According to PET-OMat-S (machine-learned potential), HgSeTeZn (space group R3m, #160) has a lowest optical phonon at the zone centre (negative if imaginary) of 30.35 cm⁻¹.
At the PBE+rVV10L level, TiZr2N3 (space group P-3m1) shows a density of states within about 0.2 eV of the Fermi level of 0.354 states/eV per atom.
At the vdW-DF-C09 level, ordered Hf$_{0.5}$Zr$_{0.5}$N (space group P-6m2, #187) (+1.5% (10-10) biaxial strain) shows a volume of 12.0 Å³/atom.
According to PBE+D3(BJ), ordered SnS$_{1.5}$Se$_{0.5}$ (space group Cm, #8) (-1.5% (100) biaxial strain) (remark: doubtful) has a mean electronic relative permittivity of 8.858 and a long-wavelength refractive index (mean over directions) of 2.976.
At the SevenNet-0 (machine-learned potential) level, C$_4$Si$_3$Ti (space group P3m1, #156) shows an elastic constant C44 of 58.32 GPa.
At the PBEsol level, BaMnNbSb$_2$ (space group I-4m2, #119) shows a volume of 25.5 Å³/atom.
According to rigid-ion Morse (force field), ordered Sn$_{0.25}$Si$_{0.75}$O$_2$ (space group P1, #1) (remark: doubtful: it relaxed to a cell whose proportions differ from the given one's by over 8%) has a lowest optical phonon at the zone centre (negative if imaginary) of 55.85 cm⁻¹.
At the PET-OMat-S+D3(BJ) (machine-learned potential) level, barium chloride (space group Pnma, #62) (remark: without LO-TO splitting) shows a top optical phonon of 204 cm-1.
At the MACE-MPA-0 (machine-learned potential) level, GeSi$_{10}$Sn (space group Cm, #8) (-3.6% biaxial strain parallel to (010), zero out-of-plane strain) shows an energy relative to the unstrained cell of 37.03 meV/atom and a mean in-plane stress, positive in tension of -8.101 GPa.
According to PBE0@PBE, Ga4TeSe3 (space group P3m1) (-3% biaxial strain in the (0001) plane) has a calculated band gap of 1.74 eV.
At the PBE level, MoO$_9$W$_2$ (space group Cmmm, #65) shows a longest distance from W to its first shell of neighbours of 1.921 Å.
According to PBEsol, ordered GeSe$_{0.2}$Te$_{0.8}$ (space group I4/mmm, #139) has an energy of formation of -0.10 eV/atom.